Simulation summary

| Crystal | Symmetry | Method | Result |
|---|---|---|---|
| Cs₂LaPuSe₄ | P2/m | r2SCAN+rVV10 | effective valence band density of states (300 K) 5.6e+19 per cm³; splitting between the top valence band and the next same-spin band 0.03 eV; energy separation between the spin-up and spin-down valence-band maxima 1.15 eV |
| Mn₃Ru | Cmcm | r2SCAN meta-GGA | formation energy -0.13 eV atom⁻¹ |
| TlRuCl₆ | R3̄m | r2SCAN+rVV10 shifted to the HSE06 gap | n(E ⊥ c) at 589 nm 3.17; RI at 589 nm (along c) 2.95 |
| RbYZnSe₃ | Cmcm | r2SCAN + SOC | valence-band spin splitting Δv 0.00 meV; spin-splitting coefficient αVB 0.00 eV Å; conduction-band spin splitting 0.00 meV; spin-splitting strength α in the conduction band 0.00 eV Å |
| La₂CoO₅ | Pnma | r2SCAN+U | magnetic moment per atom 0.00 μB per atom |
| Cs₂AgPdCl₅ | P4/mmm | r2SCAN+rVV10 | number of electrons in occupied 5p states per Cs atom 6.0; occupied Cs 5p band center relative to the valence band maximum -7.19 eV; number of electrons in occupied 4d states per Ag atom 9.8; occupied Ag 4d band center relative to the valence band maximum -2.61 eV; number of electrons in occupied 4d states per Pd atom 8.8; occupied Pd 4d band center relative to the valence band maximum -1.87 eV |
| Rb₂SrAs₂O₇ | C2/c | r2SCAN meta-GGA | density of states effective mass for electrons 0.48 m_e; effective conduction band density of states (300 K) 8.3e+18 per cm³; energy offset of the second conduction band from the first 0.78 eV; mh 4.7 m_e; m*_DOS,h 4.5 m_e; effective valence band density of states (300 K) 2.4e+20 per cm³ |
| Li2S5O16 | C2/c | r2SCAN shifted to the HSE06 gap | n∞ 1.58; high-frequency dielectric constant ε∞ 2.51; index of refraction at 589 nm 1.60; zero-frequency electronic birefringence Δn(0) 0.010; optical birefringence at 589 nm 0.011; Abbe number 70 |